Relaxed structures from a DFT study of an O vacancy near the interface of Al2O3 on As-terminated In0.5Ga0.5As(001)

They can include metastable forms and reference structures, such as a clean host or a free molecule. Learned potentials proposed many of the starting structures, and made any amorphous part.

A periodic cell (Al58As56Ga24H4In24O80, charge +1, net moment 1 μB), relaxed in r2SCAN:
246
Lattice="11.849 0 0 0 11.7451 0 -0.5169 -0.4714 31.2563" pbc="T T T"
As 0.912 0.714 0.233
As 7.953 2.048 0.249
As 4.145 4.707 0.23
As 8.117 7.734 0.258
As 10.664 4.854 0.419
H 5.258 5.729 0.407
As 0.689 6.518 0.517
As 3.464 9.345 0.647
As 9.604 9.693 0.639
In 11.811 2.757 1.558
In 5.796 8.721 1.554
Ga 2.649 11.466 1.607
In 5.732 2.935 1.697
Ga 8.53 -0.001 1.753
Ga 2.634 5.723 1.921
Ga 9.01 5.948 1.869
In 11.696 8.624 1.897
As 4.107 1.306 3.015
As 10.091 1.392 3.108
As 7.398 4.42 3.115
As 4.196 7.2 3.191
As 7.255 10.174 3.211
As 1.422 4.116 3.298
As 1.403 10.141 3.316
As 10.141 7.295 3.522
Ga 8.702 2.838 4.575
In 5.663 11.672 4.638
Ga 2.857 2.733 4.674
In 5.729 5.727 4.69
Ga 2.819 8.649 4.68
In 11.596 11.637 4.668
In 11.729 5.65 4.773
Ga 8.658 8.765 4.767
As 1.428 1.313 6.127
As 7.331 1.373 6.076
As 4.136 10.165 6.147
As 4.177 4.218 6.16
As 10.031 4.24 6.159
As 1.463 7.194 6.165
As 7.293 7.242 6.161
As 10.045 10.199 6.2
Ga 8.678 -0.069 7.595
In 5.777 2.79 7.633
In 11.687 2.797 7.596
Ga 2.808 5.718 7.595
Ga 8.682 5.769 7.588
In 5.73 8.717 7.643
In 11.676 8.675 7.598
Ga 2.767 11.606 7.61
As 4.146 1.329 9.083
As 10.067 1.351 9.065
As 1.423 4.291 9.067
As 7.335 4.314 9.084
As 4.14 7.194 9.069
As 10.049 7.227 9.068
As 1.414 10.149 9.084
As 7.344 10.202 9.085
In 11.66 -0.12 10.532
Ga 2.794 2.828 10.515
Ga 8.728 2.848 10.496
In 11.636 5.739 10.518
Ga 2.774 8.653 10.515
Ga 8.706 8.727 10.54
In 5.752 -0.105 10.575
In 5.716 5.754 10.568
As 1.397 1.4 11.971
As 7.356 1.439 11.99
As 10.086 4.241 12.016
As 1.365 7.222 11.983
As 7.321 7.249 11.995
As 4.182 10.083 11.973
As 10.089 10.181 12.039
As 4.136 4.261 12.055
Ga 2.8 -0.124 13.283
Ga 8.74 0.003 13.424
Ga 2.686 5.73 13.426
Ga 8.686 5.739 13.377
In -0.159 2.819 13.548
In -0.18 8.682 13.52
In 5.816 2.872 13.555
In 5.768 8.684 13.558
As 4.165 1.242 14.789
As 1.478 10.276 14.837
As 4.016 7.173 14.886
As 9.982 7.155 14.88
As 7.428 10.298 14.868
As 7.36 4.452 15.031
As 10.081 1.395 15.06
As 1.371 4.331 15.059
Ga 2.867 2.735 16.249
Ga 8.788 8.803 16.298
Ga 2.88 8.857 16.29
In 5.683 -0.182 16.381
Ga 8.707 2.96 16.475
In 5.561 5.801 16.484
In 11.524 5.796 16.505
In -0.256 11.481 16.466
As 0.773 7.987 17.503
As 6.613 8.001 17.517
As 1.774 0.963 17.614
As 4.645 3.61 17.633
H 8.455 0.359 17.752
As 7.343 1.393 17.782
As 10.654 9.48 17.923
As 4.712 9.608 17.875
As 10.045 4.466 18.27
H 1.087 7.725 18.962
Al 3.118 3.899 19.387
O 9.595 -0.28 19.761
O 1.484 4.532 19.779
O 6.905 5.882 19.807
Al -0.102 3.659 19.883
Al 6.933 7.828 19.917
O 0.056 1.867 19.977
Al 8.659 5.687 19.974
Al 1.647 0.933 20.054
Al 7.448 1.741 20.231
O 6.924 9.597 20.199
O 4.439 0.339 20.304
O 8.792 7.467 20.384
Al 10.417 1.002 20.512
O 9.15 2.293 20.529
O 3.855 5.162 20.515
Al 8.307 10.652 20.536
Al 5.583 10.814 20.605
Al 4.373 1.996 20.665
O 6.045 2.759 20.693
O 7.087 0.15 20.937
Al 5.501 5.726 20.86
Al 2.173 5.782 21.024
O 5.475 7.491 21.087
O 1.172 -0.257 21.204
O 2.651 7.473 21.393
O 11.184 3.787 21.607
O 8.764 4.932 21.602
O 0.41 6.329 21.555
Al 9.844 8.214 21.661
O -0.301 8.832 21.831
O 9.13 9.841 21.881
Al 9.331 3.29 22.019
Al 4.151 8.285 22.009
O 4.718 10.014 22.007
O 10.55 0.708 22.286
O 4.303 2.664 22.439
Al 6.116 3.284 22.436
O 6.241 5.09 22.387
Al 1.097 7.796 22.365
Al 0.653 10.336 22.361
O 2.014 4.763 22.526
O 7.762 2.524 22.612
Al 0.197 4.96 22.624
Al 7.916 5.861 22.921
Al 2.738 3.273 22.986
O 9.285 7.127 22.982
O 1.941 9.345 23.023
Al 9.739 10.802 23.23
Al 11.417 1.845 23.347
O 1.254 2.429 23.377
Al 4.78 10.946 23.576
O 5.876 0.726 23.724
O 10.076 2.967 23.683
O 4.11 7.679 23.713
O 11.417 10.665 23.811
O 8.468 -0.008 23.988
Al 7.467 1.449 23.992
O 3.53 0.484 24.148
O 1.237 7.245 24.068
O 7.091 7.038 24.21
O 6.069 3.119 24.286
O -0.402 5.125 24.312
O 8.293 4.812 24.382
O 6.131 9.99 24.367
Al 4.645 1.879 24.494
O 9.057 9.409 24.526
Al 8.809 7.684 24.618
Al 2.584 8.522 24.558
O 3.262 3.273 24.713
Al 5.404 7.154 24.784
O 3.763 9.927 24.848
Al 9.945 4.273 24.908
O -0.053 1.338 25.017
Al 7.715 10.421 24.958
Al 6.666 4.568 25.11
Al 1.483 2.315 25.29
O 5.124 5.453 25.287
Al 0.808 6.058 25.318
Al -0.146 -0.356 25.397
Al 3.018 -0.351 25.693
O 7.891 1.629 25.79
Al 3.629 4.603 25.883
O 2.459 5.844 25.949
O 9.577 6.912 25.941
O 1.35 10.691 25.936
Al 5.324 9.812 25.991
O 2.459 1.246 26.322
O 4.953 1.91 26.295
O 0.953 3.62 26.289
O 5.335 8.055 26.317
O 2.229 8.382 26.315
O 9.853 3.416 26.447
O 10.299 -0.023 26.473
Al 9.527 1.619 26.591
O 7.114 10.222 26.593
Al 6.568 2.269 26.79
O 6.809 4.034 26.758
O 0.288 6.668 26.899
O 4.415 11.06 26.889
Al 10.575 7.5 27.245
O 11.142 9.2 27.256
Al 1.134 9.501 27.342
O 3.519 3.808 27.493
Al 2.13 6.929 27.487
Al 3.498 1.988 27.579
Al 1.092 3.612 28.023
Al 10.621 10.77 27.99
Al 5.204 7.572 28.051
O 3.834 6.471 28.24
Al 9.689 3.657 28.301
O 8.416 8.409 28.344
Al 7.694 9.965 28.258
O 9.383 1.877 28.361
O 6.91 1.966 28.449
Al 6.755 4.797 28.356
O 6.587 6.534 28.429
O 0.46 11.081 28.375
O 1.855 2.087 28.648
O 11.34 4.053 28.715
O 1.671 5.254 28.721
O 1.77 8.395 28.662
O 9.051 11.06 28.728
Al 4.752 11.163 28.659
O 8.463 4.861 28.762
O 10.338 6.709 28.839
O 4.696 9.106 28.79
O 4.462 1.284 28.927
Al 3.618 4.852 29.012
O 6.549 11.112 29.02
Al 8.439 6.814 29.1
Al 8.008 0.749 29.224
O 5.433 4.046 29.236
O 2.967 10.991 29.18
Al 1.542 0.407 29.361
Al -0.107 5.683 29.388
Al 3.051 9.23 29.59
Al 5.68 2.305 29.723
H 9.521 9.42 30.469

A periodic cell (Al58As56Ga24H4In24O80), relaxed in r2SCAN:
246
Lattice="11.849 0 0 0 11.7451 0 -0.5169 -0.4714 31.2563" pbc="T T T"
As 0.929 0.719 0.224
As 7.942 2.071 0.238
As 4.132 4.703 0.207
As 8.112 7.727 0.256
As 10.626 4.802 0.41
H 5.24 5.721 0.426
As 0.645 6.474 0.51
As 3.469 9.334 0.623
As 9.595 9.686 0.641
In 11.795 2.729 1.57
In 5.787 8.702 1.556
Ga 2.643 11.44 1.604
Ga 8.516 -0.013 1.744
In 5.715 2.915 1.679
Ga 2.61 5.69 1.906
Ga 8.992 5.913 1.864
In 11.678 8.585 1.894
As 4.102 1.275 3.012
As 10.077 1.357 3.116
As 7.376 4.389 3.118
As 4.178 7.165 3.183
As 7.252 10.147 3.212
As 1.413 4.085 3.303
As 1.39 10.102 3.307
As 10.124 7.256 3.521
Ga 8.681 2.8 4.58
In 5.651 11.633 4.641
Ga 2.843 2.688 4.677
In 5.703 5.687 4.696
Ga 2.802 8.605 4.679
In 11.58 11.584 4.672
In 11.712 5.612 4.778
Ga 8.643 8.719 4.775
As 1.422 1.251 6.13
As 7.321 1.322 6.085
As 4.127 10.112 6.144
As 4.167 4.161 6.169
As 10.021 4.19 6.162
As 1.453 7.144 6.171
As 7.282 7.188 6.169
As 10.038 10.139 6.211
In 11.673 2.733 7.597
Ga 2.791 5.654 7.604
Ga 8.671 5.708 7.604
In 11.664 8.61 7.622
Ga 2.76 11.537 7.626
Ga 8.667 11.615 7.605
In 5.76 2.724 7.652
In 5.713 8.659 7.651
As 4.143 1.246 9.105
As 10.063 1.282 9.069
As 1.409 4.215 9.071
As 7.332 4.24 9.098
As 4.132 7.123 9.07
As 10.045 7.15 9.092
As 1.414 10.071 9.105
As 7.335 10.133 9.091
Ga 2.773 2.74 10.529
Ga 8.724 2.766 10.516
Ga 2.768 8.555 10.546
In 11.657 11.558 10.544
In 11.626 5.645 10.551
In 5.703 5.68 10.575
Ga 8.692 8.655 10.557
In 5.754 11.554 10.611
As 1.379 1.325 11.998
As 7.373 1.351 12.019
As 4.129 4.171 12.046
As 1.373 7.098 12.013
As 7.311 7.16 12.007
As 4.179 9.986 11.994
As 10.082 10.11 12.037
As 10.08 4.139 12.052
Ga 2.788 11.526 13.299
Ga 8.671 5.648 13.401
Ga 8.77 -0.072 13.474
Ga 2.677 5.576 13.481
In -0.186 8.595 13.496
In -0.18 2.717 13.623
In 5.79 2.776 13.551
In 5.746 8.564 13.591
As 4.149 1.173 14.785
As 1.423 10.188 14.808
As 4.013 7.014 14.927
As 9.99 7.065 14.862
As 7.45 10.183 14.858
As 7.358 4.314 15.055
As 10.121 1.261 15.185
As 1.397 4.155 15.153
Ga 2.862 8.79 16.232
Ga 8.809 8.701 16.301
In 5.675 11.451 16.311
Ga 2.727 2.356 16.409
Ga 8.747 2.879 16.529
In 5.632 5.691 16.533
In 11.548 5.72 16.483
In -0.081 11.43 16.641
As 0.771 7.911 17.491
As 6.605 7.945 17.495
As 2.117 0.467 17.838
As 7.243 1.389 17.798
As 4.316 3.634 17.765
As 4.652 9.541 17.801
As 10.645 9.378 17.924
H 8.222 0.296 18.159
As 10 4.503 18.27
H 1.099 7.616 18.94
Al 5.273 1.971 19.28
O 9.664 -0.237 19.747
Al 2.987 3.703 19.782
O 1.442 4.657 19.821
O 6.871 5.95 19.836
O 4.789 0.439 19.873
O 0.039 1.989 19.942
Al -0.123 3.764 19.892
Al 6.919 7.896 19.901
Al 8.625 5.751 19.96
Al 1.677 1.171 20.142
O 6.956 9.684 20.126
O 8.779 7.525 20.391
Al 10.505 1.035 20.506
O 9.266 2.357 20.547
Al 8.381 10.679 20.512
O 6.155 2.868 20.6
O 3.846 5.165 20.613
Al 5.684 10.925 20.607
Al 7.596 1.826 20.728
Al 5.469 5.811 20.898
Al 2.17 5.879 21.032
O 7.209 0.159 21.078
O 5.46 7.592 21.086
O 1.151 -0.056 21.287
O 2.648 7.574 21.375
O 11.186 3.907 21.623
O 8.76 4.998 21.588
O 0.4 6.434 21.59
Al 9.875 8.268 21.65
O -0.283 8.938 21.823
O 9.151 9.886 21.882
Al 9.419 3.406 22.007
Al 4.133 8.414 21.985
O 4.709 10.17 21.952
O 10.539 0.752 22.294
Al 6.035 3.355 22.379
O 6.255 5.159 22.398
Al 1.1 7.898 22.365
Al 0.663 10.453 22.366
O 7.747 2.52 22.477
O 2.024 4.863 22.554
Al 0.231 5.046 22.644
O 4.385 2.801 22.656
Al 2.731 3.294 22.86
Al 7.933 5.933 22.908
O 9.297 7.2 22.982
O 1.961 9.443 23.006
Al 9.736 10.877 23.23
Al 11.417 1.885 23.353
O 1.214 2.532 23.356
Al 4.78 11.052 23.565
O 5.885 0.785 23.737
O 10.056 3.014 23.68
O 4.113 7.782 23.687
O 11.415 10.733 23.829
O 8.465 0.089 23.982
Al 7.447 1.56 24.009
O 3.519 0.569 24.13
O 1.234 7.354 24.079
O 7.094 7.092 24.209
O 6.248 3.146 24.288
O -0.396 5.202 24.323
O 6.122 10.049 24.335
Al 4.627 2.005 24.388
O 8.337 4.894 24.366
O 9.04 9.494 24.515
Al 8.807 7.767 24.611
Al 2.586 8.617 24.553
O 3.164 3.345 24.717
Al 5.393 7.211 24.753
O 3.764 10.016 24.834
Al 9.968 4.329 24.908
Al 7.696 10.514 24.93
O -0.04 1.42 25.024
Al 6.699 4.655 25.08
O 5.119 5.494 25.231
Al 1.508 2.433 25.26
Al 0.818 6.142 25.317
Al -0.132 -0.271 25.401
Al 3.021 -0.252 25.673
O 7.905 1.678 25.813
Al 3.61 4.661 25.842
O 2.469 5.932 25.948
O 9.571 7.018 25.949
O 1.362 10.762 25.928
Al 5.315 9.878 25.962
O 4.938 2.032 26.235
O 2.44 1.323 26.322
O 0.929 3.701 26.295
O 5.324 8.115 26.289
O 2.25 8.465 26.316
O 10.317 0.054 26.483
O 9.854 3.484 26.451
Al 9.533 1.687 26.599
O 7.105 10.282 26.569
Al 6.557 2.362 26.749
O 6.822 4.13 26.737
O 0.296 6.75 26.903
O 4.423 11.142 26.866
Al 10.584 7.585 27.243
O 11.154 9.279 27.266
Al 1.148 9.581 27.336
Al 3.506 2.074 27.535
O 3.513 3.893 27.477
Al 2.147 7.01 27.479
Al 1.095 3.681 28.019
Al 5.213 7.645 28.027
Al 10.635 10.85 27.995
O 3.842 6.552 28.244
Al 7.695 10.043 28.233
Al 9.693 3.728 28.307
Al 6.762 4.872 28.336
O 9.388 1.949 28.372
O 6.906 2.059 28.419
O 6.596 6.609 28.405
O 8.409 8.488 28.359
O 0.478 11.159 28.37
Al 4.759 11.246 28.629
O 1.861 2.166 28.655
O 11.344 4.133 28.716
O 1.678 5.334 28.715
O 1.781 8.474 28.658
O 9.053 11.133 28.717
O 8.468 4.938 28.755
O 10.344 6.789 28.836
O 4.714 9.182 28.767
O 4.466 1.366 28.886
Al 3.624 4.924 28.992
O 6.554 11.2 28.99
Al 8.439 6.883 29.086
Al 8.001 0.827 29.194
O 5.436 4.131 29.223
O 2.991 11.063 29.19
Al 1.564 0.482 29.353
Al -0.087 5.767 29.355
Al 3.075 9.297 29.578
Al 5.677 2.384 29.694
H 9.507 9.419 30.469

A periodic cell (Al58As56Ga24H4In24O80, charge -1, net moment 1 μB), relaxed in r2SCAN:
246
Lattice="11.849 0 0 0 11.7451 0 -0.5169 -0.4714 31.2563" pbc="T T T"
As 7.982 2.078 0.2
As 4.181 4.758 0.249
As 0.933 0.749 0.253
As 8.133 7.748 0.272
As 10.739 4.944 0.44
H 5.287 5.792 0.388
As 0.76 6.608 0.528
As 9.628 9.708 0.64
As 3.497 9.392 0.665
In 0.007 2.814 1.558
In 5.833 8.763 1.562
Ga 2.691 11.521 1.613
Ga 8.564 0.05 1.717
In 5.784 2.998 1.675
Ga 2.686 5.784 1.937
Ga 9.05 6 1.886
In 11.728 8.685 1.92
As 4.163 1.363 3.011
As 10.126 1.441 3.097
As 7.446 4.463 3.121
As 4.243 7.255 3.213
As 7.301 10.23 3.205
As 1.469 4.17 3.305
As 1.447 10.2 3.33
As 10.183 7.343 3.541
In 5.711 -0.019 4.641
Ga 8.747 2.882 4.582
In 11.638 -0.044 4.674
Ga 2.908 2.784 4.678
In 5.783 5.778 4.703
Ga 2.863 8.706 4.696
In -0.073 5.699 4.79
Ga 8.7 8.824 4.776
As 1.477 1.368 6.135
As 7.373 1.426 6.085
As 4.227 4.268 6.166
As 10.074 4.288 6.168
As 1.508 7.248 6.177
As 7.341 7.299 6.174
As 4.184 10.223 6.156
As 10.091 10.256 6.206
Ga 2.817 -0.084 7.632
Ga 8.725 -0.014 7.609
In -0.115 2.85 7.614
Ga 2.857 5.769 7.606
Ga 8.73 5.823 7.608
In 11.722 8.732 7.618
In 5.823 2.845 7.654
In 5.775 8.775 7.662
As 4.196 1.384 9.102
As 10.113 1.404 9.075
As 1.47 4.347 9.073
As 7.383 4.369 9.102
As 4.186 7.246 9.075
As 10.098 7.28 9.082
As 1.46 10.205 9.1
As 7.392 10.262 9.094
Ga 2.833 2.883 10.539
Ga 8.779 2.901 10.525
In -0.16 5.792 10.544
Ga 2.821 8.698 10.539
In -0.142 -0.059 10.56
In 5.817 -0.038 10.607
In 5.76 5.814 10.592
Ga 8.755 8.788 10.561
As 1.434 1.465 11.993
As 7.426 1.495 12.027
As 10.148 4.287 12.033
As 1.407 7.272 12.005
As 7.374 7.307 12.005
As 4.233 10.141 11.967
As 4.176 4.319 12.062
As 10.133 10.241 12.055
Ga 2.848 -0.077 13.294
Ga 8.743 5.791 13.395
Ga 8.825 0.072 13.493
Ga 2.717 5.765 13.468
In -0.127 8.755 13.547
In -0.119 2.869 13.617
In 5.848 2.925 13.576
In 5.825 8.759 13.567
As 4.176 1.324 14.781
As 1.488 10.368 14.841
As 10.025 7.228 14.887
As 4.054 7.256 14.861
As 7.467 10.373 14.892
As 7.41 4.504 15.023
As 1.434 4.353 15.124
As 10.186 1.416 15.168
Ga 2.911 8.948 16.264
Ga 8.854 8.896 16.325
In 5.671 -0.1 16.377
Ga 2.867 2.666 16.396
Ga 8.745 3.005 16.489
In 5.601 5.887 16.452
In 11.567 5.855 16.506
In 0.022 -0.099 16.681
As 0.828 8.047 17.491
As 6.656 8.071 17.498
As 4.711 3.713 17.579
H 8.445 0.398 17.753
As 7.341 1.444 17.78
As 2.2 0.79 17.885
As 10.728 9.557 17.938
As 4.727 9.682 17.85
As 10.04 4.528 18.242
H 1.174 7.771 18.94
Al 3.161 3.922 19.327
O 1.491 4.505 19.728
O 9.569 -0.286 19.758
Al -0.121 3.663 19.839
O 6.871 5.908 19.778
Al 8.623 5.708 19.948
Al 6.905 7.845 19.901
O -0.057 1.882 19.95
Al 7.403 1.755 20.241
O 6.898 9.607 20.218
O 4.486 0.363 20.322
Al 1.543 1.033 20.268
O 8.761 7.481 20.384
Al 10.365 1.003 20.531
O 9.096 2.303 20.501
O 3.841 5.179 20.503
Al 8.288 10.653 20.537
Al 4.356 2.021 20.639
Al 5.581 10.831 20.645
O 6.024 2.8 20.687
Al 5.477 5.733 20.842
O 7.091 0.158 20.963
Al 2.164 5.686 21.068
O 5.458 7.501 21.081
O 0.921 -0.307 21.193
O 11.105 3.817 21.538
O 2.649 7.405 21.451
O 8.698 4.957 21.573
O 0.439 6.272 21.593
Al 9.807 8.204 21.674
O -0.339 8.758 21.895
O 9.115 9.838 21.881
Al 9.281 3.318 21.97
Al 4.137 8.27 22.019
O 4.688 10.01 22.024
O 10.39 0.747 22.332
Al 2.442 2.77 22.418
Al 6.056 3.298 22.431
O 1.916 4.472 22.439
O 6.196 5.111 22.381
Al 1.09 7.739 22.395
Al 0.582 10.283 22.387
O 4.275 2.614 22.47
O 7.715 2.535 22.594
Al 0.162 4.881 22.611
Al 7.857 5.883 22.897
O 9.255 7.114 22.983
O 1.892 9.319 23.043
Al 9.686 10.838 23.212
Al 11.212 1.815 23.494
O 1.098 2.225 23.566
O 10.005 3.087 23.636
Al 4.744 10.96 23.588
O 5.822 0.732 23.719
O 4.101 7.694 23.733
O 11.367 10.719 23.817
O 8.388 -0.038 23.979
Al 7.419 1.443 23.959
O 3.469 0.485 24.135
O 1.273 7.185 24.094
O 7.063 7.094 24.194
O 6.037 3.131 24.28
O 11.444 5.127 24.301
Al 4.563 1.937 24.415
O 8.234 4.869 24.371
O 6.087 10.002 24.4
O 9.024 9.394 24.543
Al 8.785 7.674 24.617
Al 2.565 8.504 24.564
O 3.232 3.256 24.757
Al 5.394 7.173 24.794
Al 9.893 4.369 24.887
O 3.711 9.935 24.858
Al 7.686 10.408 24.992
Al 6.641 4.56 25.104
O 11.229 1.383 25.218
Al 1.656 2.483 25.273
O 5.131 5.475 25.296
Al 0.842 5.966 25.329
Al -0.286 -0.368 25.446
Al 2.947 -0.339 25.674
O 7.937 1.657 25.721
Al 3.648 4.591 25.855
O 9.572 6.871 25.927
O 1.258 10.73 25.945
O 2.497 5.854 25.985
Al 5.272 9.822 26.009
O 2.394 1.257 26.322
O 4.95 1.88 26.265
O 0.925 3.672 26.287
O 5.298 8.06 26.336
O 2.187 8.408 26.324
Al 9.687 1.592 26.398
O 9.811 3.497 26.4
O 10.145 -0.25 26.521
O 7.068 10.222 26.627
Al 6.59 2.239 26.717
O 6.786 4.017 26.746
O 0.305 6.609 26.9
O 4.341 11.061 26.899
Al 10.601 7.422 27.229
O 11.138 9.114 27.326
Al 1.101 9.507 27.357
Al 3.517 1.98 27.538
O 3.523 3.801 27.489
Al 2.123 6.942 27.483
Al 1.059 3.591 28.03
Al 10.562 10.676 28.038
Al 5.186 7.558 28.063
O 9.431 1.836 28.224
Al 9.659 3.632 28.197
Al 6.736 4.759 28.346
O 3.805 6.471 28.279
Al 7.64 9.969 28.299
O 6.928 1.951 28.391
O 6.563 6.499 28.435
O 8.34 8.403 28.389
O 0.405 11.053 28.405
O 1.832 2.074 28.641
O 11.297 4.013 28.709
O 1.761 8.392 28.673
Al 4.721 11.168 28.657
O 8.442 4.819 28.765
O 1.647 5.191 28.771
O 10.308 6.668 28.83
O 4.677 9.095 28.8
O 9.023 11.016 28.829
O 4.449 1.281 28.915
Al 3.58 4.833 29.007
O 6.5 11.122 29.035
Al 8.081 0.789 29.148
Al 8.41 6.789 29.089
O 5.427 4.01 29.243
O 2.936 10.988 29.19
Al 1.511 0.403 29.345
Al -0.16 5.622 29.429
Al 3.038 9.228 29.594
Al 5.707 2.268 29.669
H 9.566 9.39 30.473

A periodic cell (Al58As56Ga24H4In24O80, charge -1, net moment 1 μB), relaxed in r2SCAN:
246
Lattice="11.849 0 0 0 11.7451 0 -0.5169 -0.4714 31.2563" pbc="T T T"
As 4.067 4.8 0.193
As 0.953 0.702 0.278
As 8.161 7.701 0.286
As 8.392 1.87 0.358
As 10.686 4.837 0.437
H 5.268 5.713 0.372
As 0.688 6.522 0.52
As 9.689 9.63 0.647
As 3.534 9.386 0.651
In 5.919 2.797 1.328
In -0.024 2.741 1.588
In 5.867 8.738 1.554
Ga 2.744 11.513 1.632
Ga 8.738 11.679 1.8
Ga 2.66 5.794 1.909
Ga 9.039 5.906 1.905
In 11.767 8.62 1.915
As 4.252 1.37 2.941
As 7.407 4.32 3.018
As 10.22 1.359 3.23
As 4.261 7.226 3.197
As 7.35 10.175 3.223
As 1.486 4.142 3.281
As 1.485 10.149 3.324
As 10.195 7.284 3.528
In 5.739 -0.04 4.598
Ga 2.969 2.765 4.616
Ga 8.758 2.841 4.564
In 5.815 5.693 4.62
Ga 2.902 8.673 4.693
In -0.051 5.655 4.778
Ga 8.723 8.761 4.777
In 11.733 11.631 4.754
As 1.557 1.361 6.137
As 7.392 1.385 6.083
As 4.251 4.245 6.147
As 7.348 7.226 6.142
As 4.222 10.205 6.144
As 10.084 4.257 6.16
As 1.529 7.214 6.169
As 10.112 10.197 6.22
Ga 2.866 -0.097 7.622
Ga 8.747 -0.051 7.599
In -0.088 2.821 7.583
In 5.842 2.817 7.628
Ga 2.879 5.74 7.59
Ga 8.751 5.794 7.59
In -0.102 8.688 7.617
In 5.804 8.728 7.622
As 4.22 1.372 9.106
As 10.14 1.38 9.065
As 1.481 4.326 9.073
As 7.4 4.342 9.087
As 4.205 7.226 9.067
As 10.109 7.252 9.085
As 1.486 10.191 9.079
As 7.407 10.22 9.085
In -0.119 -0.085 10.542
Ga 2.851 2.869 10.531
Ga 8.798 2.882 10.499
In -0.146 5.778 10.54
Ga 2.839 8.693 10.511
In 5.822 -0.077 10.579
In 5.781 5.787 10.57
Ga 8.776 8.764 10.553
As 1.45 1.446 11.99
As 7.414 1.48 11.985
As 10.143 4.282 12.03
As 1.41 7.299 11.992
As 7.381 7.29 12.002
As 4.238 10.12 11.974
As 4.186 4.316 12.063
As 10.151 10.227 12.056
Ga 2.859 -0.087 13.29
Ga 8.8 0.063 13.432
Ga 2.723 5.798 13.424
Ga 8.741 5.787 13.398
In -0.108 2.869 13.583
In 5.866 2.911 13.553
In 5.825 8.726 13.563
In -0.11 8.762 13.573
As 4.229 1.274 14.782
As 4.063 7.235 14.89
As 10.048 7.199 14.906
As 7.491 10.337 14.869
As 1.529 10.38 14.896
As 1.454 4.393 15.05
As 7.389 4.505 15.033
As 10.117 1.434 15.074
Ga 2.943 2.745 16.241
Ga 2.919 8.906 16.302
Ga 8.868 8.872 16.317
In 5.737 -0.144 16.372
Ga 8.747 3.022 16.477
In -0.271 5.802 16.531
In 5.582 5.844 16.504
In -0.127 -0.1 16.552
As 0.819 8.029 17.508
As 6.665 8.045 17.525
As 4.659 3.68 17.661
H 8.482 0.421 17.765
As 7.359 1.447 17.767
As 1.345 1.737 17.767
As 10.738 9.567 17.937
As 4.764 9.657 17.883
As 10.035 4.48 18.276
H 1.154 7.789 18.966
Al 3.048 3.866 19.391
Al -0.078 3.556 19.808
O 1.445 4.559 19.814
O 6.864 5.894 19.817
O 9.52 11.423 19.792
Al 6.891 7.825 19.935
Al 1.558 0.905 20.047
Al 8.623 5.698 19.976
Al 7.377 1.735 20.213
O -0.034 1.797 20.238
O 6.862 9.581 20.249
O 4.374 0.354 20.312
O 8.755 7.477 20.4
O 3.811 5.167 20.524
Al 10.311 0.955 20.581
O 9.073 2.263 20.55
Al 8.229 10.637 20.585
Al 5.504 10.809 20.587
Al 4.312 2.013 20.69
O 6.002 2.759 20.713
O 7.01 0.149 20.928
Al 5.451 5.72 20.863
Al 2.134 5.79 21.027
O 5.426 7.487 21.098
O 1.174 11.419 21.197
O 2.608 7.485 21.401
O 11.111 3.824 21.548
O 8.701 4.942 21.606
O 0.366 6.355 21.554
Al 9.794 8.22 21.687
O -0.358 8.837 21.853
O 9.061 9.837 21.93
Al 9.292 3.306 22
Al 4.106 8.284 22.019
O 4.656 10.018 22.011
O 10.466 0.639 22.344
O 6.191 5.091 22.396
Al 1.051 7.799 22.374
Al 0.6 10.329 22.382
O 4.282 2.658 22.482
Al 6.086 3.285 22.451
O 1.958 4.777 22.538
Al 0.131 4.962 22.579
O 7.729 2.536 22.653
Al 7.861 5.861 22.934
Al 2.694 3.279 22.956
O 9.231 7.131 23.003
O 1.889 9.344 23.045
Al 11.379 1.828 23.32
O 1.212 2.426 23.345
Al 9.684 10.806 23.275
Al 4.728 10.952 23.581
O 10.052 2.965 23.654
O 4.062 7.678 23.725
O 5.827 0.725 23.755
O 11.369 10.636 23.85
O 8.412 0.01 24.038
Al 7.402 1.47 24.038
O 1.192 7.246 24.074
O 3.481 0.494 24.153
O 7.037 7.042 24.213
O 6.034 3.116 24.304
O 11.386 5.135 24.279
O 8.249 4.812 24.396
O 6.074 9.989 24.372
Al 4.595 1.896 24.501
Al 8.742 7.694 24.632
Al 2.53 8.519 24.569
O 8.99 9.419 24.559
O 3.2 3.288 24.705
Al 5.354 7.145 24.791
Al 9.909 4.258 24.884
O 3.706 9.935 24.854
O -0.082 1.342 24.993
Al 7.646 10.434 24.982
Al 6.633 4.547 25.145
Al 1.436 2.341 25.259
O 5.092 5.444 25.309
Al 0.765 6.031 25.297
Al -0.187 -0.339 25.409
Al 2.965 -0.333 25.695
O 7.796 1.616 25.861
Al 3.575 4.611 25.882
O 2.421 5.868 25.932
O 9.491 6.935 25.969
Al 5.258 9.817 25.995
O 1.305 10.718 25.966
O 0.887 3.661 26.242
O 2.4 1.274 26.304
O 4.894 1.957 26.319
O 5.283 8.059 26.311
O 2.173 8.407 26.326
O 9.799 3.411 26.427
O 10.258 0.003 26.477
Al 9.45 1.621 26.606
O 7.036 10.229 26.611
O 6.78 4.024 26.794
Al 6.497 2.265 26.903
O 0.234 6.681 26.856
O 4.366 11.089 26.878
Al 10.54 7.506 27.232
O 11.09 9.212 27.256
Al 1.083 9.526 27.361
O 3.398 3.836 27.497
Al 2.063 6.946 27.477
Al 3.411 2.018 27.573
Al 1.043 3.653 27.985
Al 5.154 7.589 28.045
Al 10.554 10.777 27.99
O 3.769 6.51 28.213
Al 9.63 3.678 28.287
Al 7.616 9.999 28.28
O 9.299 1.91 28.357
Al 6.699 4.82 28.375
O 6.537 6.556 28.434
O 8.333 8.445 28.39
O 0.385 11.095 28.395
O 6.817 2.026 28.6
O 1.76 2.106 28.624
O 11.284 4.077 28.685
O 1.589 5.308 28.688
O 1.711 8.412 28.673
O 8.984 11.084 28.706
Al 4.686 11.2 28.651
O 8.414 4.885 28.772
O 10.294 6.734 28.832
O 4.649 9.131 28.766
O 4.369 1.31 28.907
Al 3.541 4.915 29.017
O 6.475 11.158 29.034
Al 8.393 6.84 29.109
O 5.323 4.114 29.192
O 2.9 10.999 29.152
Al 7.968 0.774 29.286
Al 1.481 0.425 29.364
Al -0.169 5.693 29.404
Al 3.01 9.243 29.585
Al 5.486 2.392 29.794
H 9.57 9.399 30.472
